Simulation summary

ordered SnSe0.5S0.5 [#31] by HSE06 -> calculated smallest direct gap 1.39 eV, bandgap calculated with spin–orbit coupling (SOC) 1.01 eV, calculated lowest direct bandgap including spin-orbit interaction 1.35 eV
Y3Mg7Ru [#194] by r2SCAN -> unscreened plasma frequency 2.94 eV, root-mean-square Fermi velocity 3.95 ×10⁵ m/s, product of electrical resistivity ρ and carrier mean free path λ 24.6 ×10⁻¹⁶ Ω m², minimum plasma frequency 2.79 eV, highest plasma frequency ωp in any direction 3.22 eV, resistivity × MFP along the best axis 21.1 ×10⁻¹⁶ Ω m²
BaIrAgGe [#129] by r2SCAN -> CIELAB lightness L* 72, redness (a*) 3, b* 10, C* 11
SrLaGaGe [#38] by r2SCAN -> CIELAB lightness L* 73, redness (a*) -1, b* -3, C* 3
Hf4N3 [I4/mmm] by r2SCAN -> λ at the reflectance dip 450 nm, reflectance at the local minimum of the reflection spectrum 42 %
K2HgSnSe4 [#121] by r2SCAN+rVV10 -> conduction-band effective mass 0.40 m_0
La8PtGe5 [#82] by r2SCAN -> elastic constant C16 2.9 GPa
EuMg2Cu9 [#194] by r2SCAN -> DOS at the Fermi level 0.43 per eV per atom